DFT results

ωB97M-V/C-PCM//B3LYP-D4 with no outer waters and a literature proton hydration energy predicts that the aqueous equilibrium [WO2(OH)(H2O)3]⁺ ⇌ [WO2(OH)2(H2O)2] + H⁺ (remark: the same calculation in ωB97M-V/SMD missed its lab check) has an acidity constant pK_a at 25 °C of -11.1.
PBE0-D3(BJ)/SMD//B3LYP-D4 with no outer waters and a literature proton hydration energy predicts that the aqueous protolytic equilibrium [YCl(H2O)7]²⁺ ⇄ [YCl(OH)(H2O)6]⁺ + H⁺ (remark: the same calculation in ωB97M-V/SMD missed its lab check; the method's mean absolute error on like measurements is 4.1 log units) has an acidity constant pK_a at 25 °C of 9.6.
ωB97M-V/SMD//B3LYP-D4 with 12 explicit outer waters predicts that the reaction [Ge(H2PO4)(OH)3(H2O)](aq) ⇌ [Ge(HPO4)(OH)3]⁻(aq) + H2O + H⁺(aq) (ligand, in any protonation state: phosphate) (remark: this method missed its lab check; the method's mean absolute error on like measurements is 1.6 log units) has an acidity constant pK_a at 25 °C of 4.4 and a standard Gibbs energy of reaction (Δ_rG°) at 25 °C of 24.8 kJ/mol.
ωB97M-V/SMD//B3LYP-D4 with 12 explicit outer waters plus a DLPNO-CCSD(T) correction found without them predicts that the reaction [Co(C2H3N3)(H2O)5]³⁺ ⇌ [Co(C2H3N3)(OH)(H2O)4]²⁺ + H⁺ in aqueous solution (ligand, in any protonation state: 1,2,4-triazole) (remark: the same calculation in ωB97M-V/SMD missed its lab check; the method's mean absolute error on like measurements is 1.9 log units) has an acidity constant pK_a at 25 °C of 1.7.
r2SCAN-D4/SMD//B3LYP-D4 with no outer waters and a literature proton hydration energy predicts that the protolytic equilibrium [VO(OH)3] ⇌ [VO2(OH)2]⁻ + H⁺ in aqueous medium (remark: the same calculation in ωB97M-V/SMD missed its lab check; the method's mean absolute error on like measurements is 4.0 log units) has an acidity constant pK_a at 25 °C of 3.0.
PBE0-D3(BJ)/SMD//B3LYP-D4 with no outer waters and a literature proton hydration energy gives the aqueous protolytic equilibrium [Mo(OH)(H2O)5]²⁺ ⇄ [Mo(OH)2(H2O)4]⁺ + H⁺ (remark: the same calculation in ωB97M-V/SMD missed its lab check; the method's mean absolute error on like measurements is 4.1 log units) an acidity constant pK_a at 25 °C of 3.8.
ωB97M-V/SMD//B3LYP-D4 with 12 explicit outer waters gives the formation of [AsO3(OH)]²⁻(aq) and H⁺(aq) from [AsO2(OH)2]⁻(aq) (remark: this method missed its lab check; the method's mean absolute error on like measurements is 1.6 log units) an acidity constant pK_a at 25 °C of 8.0 and a standard Gibbs energy of reaction (Δ_rG°) at 25 °C of 45.6 kJ/mol.
PBE0-D3(BJ)/SMD//B3LYP-D4 with no outer waters and a literature proton hydration energy predicts that the aqueous equilibrium [Mn(C3H4N2)(H2O)5]²⁺ ⇌ [Mn(C3H4N2)(OH)(H2O)4]⁺ + H⁺ (ligand, in any protonation state: pyrazole) (remark: the same calculation in ωB97M-V/SMD missed its lab check; the method's mean absolute error on like measurements is 4.1 log units) has an acidity constant pK_a at 25 °C of 11.5.
ωB97M-V/SMD//B3LYP-D4 with 12 explicit outer waters plus a DLPNO-CCSD(T) correction found without them gives the acid dissociation H3P2O7⁻ ⇌ H2P2O7²⁻ + H⁺ in aqueous solution (ligand, in any protonation state: pyrophosphate) (remark: the method's mean absolute error on like measurements is 1.0 log units; a species often fell apart among outer waters) an acidity constant pK_a at 25 °C of 2.7.
PBE0-D3(BJ)/SMD//B3LYP-D4 with 12 explicit outer waters predicts that the formation of [Sn(C3H4N2)(OH)(H2O)]⁺(aq) from [Sn(C3H4N2)(H2O)3]²⁺(aq) with release of H⁺ and H2O into solution (ligand, in any protonation state: imidazole) (remark: the same calculation in ωB97M-V/SMD missed its lab check; the method's mean absolute error on like measurements is 2.2 log units) has an acidity constant pK_a at 25 °C of -1.2.
ωB97M-V/C-PCM//B3LYP-D4 with no outer waters and a literature proton hydration energy gives the aqueous equilibrium [Cu(C3H4N2)(H2O)2]⁺ ⇌ [Cu(C3H4N2)(OH)] + H2O + H⁺ (ligand, in any protonation state: imidazole) (remark: the same calculation in ωB97M-V/SMD missed its lab check) an acidity constant pK_a at 25 °C of 6.1.
LC-ωPBE-D3(BJ)/SMD//B3LYP-D4 with no outer waters and a literature proton hydration energy gives the aqueous protolytic equilibrium [Fe(H2O)6]²⁺ ⇄ [Fe(OH)(H2O)5]⁺ + H⁺ (remark: the same calculation in ωB97M-V/SMD missed its lab check; the method's mean absolute error on like measurements is 4.1 log units) an acidity constant pK_a at 25 °C of 9.3.
r2SCAN-D4/SMD//B3LYP-D4 with 12 explicit outer waters predicts that the protolytic equilibrium [MoOF3(OH)(H2O)] ⇌ [MoO2F3(H2O)]⁻ + H⁺ in aqueous medium (remark: the same calculation in ωB97M-V/SMD missed its lab check; the method's mean absolute error on like measurements is 2.6 log units; a species often fell apart among outer waters) has an acidity constant pK_a at 25 °C of -8.7.
LC-ωPBE-D3(BJ)/SMD//B3LYP-D4 with no outer waters and a literature proton hydration energy predicts that the acid dissociation [Pb(C2H3N3)(H2O)5]²⁺ ⇌ [Pb(C2H2N3)(H2O)3]⁺ + 2 H2O + H⁺ in water (ligand, in any protonation state: 1,2,4-triazole) (remark: the same calculation in ωB97M-V/SMD missed its lab check; the method's mean absolute error on like measurements is 4.1 log units) has an acidity constant pK_a at 25 °C of 5.0.
PBE0-D3(BJ)/SMD//B3LYP-D4 with 12 explicit outer waters predicts that the loss of H⁺ from [Ni(OH)(H2O)5]⁺ to give [Ni(OH)2(H2O)4] in water (remark: the same calculation in ωB97M-V/SMD missed its lab check; the method's mean absolute error on like measurements is 2.2 log units) has an acidity constant pK_a at 25 °C of 9.1.
ωB97M-V/SMD//B3LYP-D4 with 12 explicit outer waters predicts that the aqueous protolytic equilibrium [Ga(C2H3O2)(H2O)5]²⁺ ⇄ [Ga(C2H3O2)(OH)(H2O)4]⁺ + H⁺ (ligand, in any protonation state: acetate) (remark: this method missed its lab check; the method's mean absolute error on like measurements is 1.6 log units; a structure keeps a stray imaginary mode) has an acidity constant pK_a at 25 °C of 4.4 and a standard Gibbs energy of reaction (Δ_rG°) at 25 °C of 25.2 kJ/mol.
ωB97M-V/C-PCM//B3LYP-D4 with no outer waters and a literature proton hydration energy gives the aqueous equilibrium C2H8NO⁺ ⇌ C2H7NO + H⁺ (ligand, in any protonation state: ethanolamine) (remark: the same calculation in ωB97M-V/SMD missed its lab check) an acidity constant pK_a at 25 °C of 6.5.
DLPNO-CCSD(T)/CBS//B3LYP-D4 plus ωB97M-V/SMD solvation with no outer waters and a literature proton hydration energy predicts that the aqueous equilibrium [Zn(C3H3O4)(H2O)5]⁺ ⇌ [Zn(C3H2O4)(H2O)4] + H2O + H⁺ (ligand, in any protonation state: malonate) (remark: the same calculation in ωB97M-V/SMD missed its lab check; the method's mean absolute error on like measurements is 4.4 log units) has an acidity constant pK_a at 25 °C of 0.2.
r2SCAN-D4/SMD//B3LYP-D4 with 12 explicit outer waters predicts that the aqueous equilibrium [Cd(OH)3(H2O)2]⁻ ⇌ [Cd(OH)4]²⁻ + H2O + H⁺ (remark: the same calculation in ωB97M-V/SMD missed its lab check; the method's mean absolute error on like measurements is 2.6 log units) has an acidity constant pK_a at 25 °C of 12.5.
r2SCAN-D4/SMD//B3LYP-D4 with no outer waters and a literature proton hydration energy gives H⁺ release in aqueous medium ([Ti(C2H3O2)(OH)3(H2O)] + H2O ⇄ [TiO(C2H3O2)(OH)2(H2O)2]⁻ + H⁺) (ligand, in any protonation state: acetate) (remark: the same calculation in ωB97M-V/SMD missed its lab check; the method's mean absolute error on like measurements is 4.0 log units) an acidity constant pK_a at 25 °C of 9.7.
LC-ωPBE-D3(BJ)/SMD//B3LYP-D4 with no outer waters and a literature proton hydration energy predicts that the aqueous equilibrium [Sn(H2O)6]⁴⁺ ⇌ [Sn(OH)(H2O)5]³⁺ + H⁺ (remark: the same calculation in ωB97M-V/SMD missed its lab check; the method's mean absolute error on like measurements is 4.1 log units) has an acidity constant pK_a at 25 °C of -14.8.
PBE0-D3(BJ)/SMD//B3LYP-D4 with 12 explicit outer waters gives the loss of H⁺ from [Ni(C5H7O2)(H2O)4]⁺ to give [Ni(C5H7O2)(OH)(H2O)3] in water (ligand, in any protonation state: acetylacetonate) (remark: the same calculation in ωB97M-V/SMD missed its lab check; the method's mean absolute error on like measurements is 2.2 log units) an acidity constant pK_a at 25 °C of 6.2.
ωB97M-V/SMD//B3LYP-D4 with 12 explicit outer waters gives the protolytic equilibrium [FeF2(H2O)4] ⇌ [FeF2(OH)(H2O)3]⁻ + H⁺ in aqueous medium (remark: this method missed its lab check; the method's mean absolute error on like measurements is 1.6 log units) an acidity constant pK_a at 25 °C of 12.2 and a standard Gibbs energy of reaction (Δ_rG°) at 25 °C of 69.5 kJ/mol.
ωB97M-V/SMD//B3LYP-D4 with no outer waters and a literature proton hydration energy predicts that H⁺ release in aqueous medium ([AsCl2(OH)] + H2O ⇄ [AsCl2(OH)2]⁻ + H⁺) (remark: this method missed its lab check; the method's mean absolute error on like measurements is 4.1 log units) has an acidity constant pK_a at 25 °C of 0.6 and a standard Gibbs energy of reaction (Δ_rG°) at 25 °C of 3.4 kJ/mol.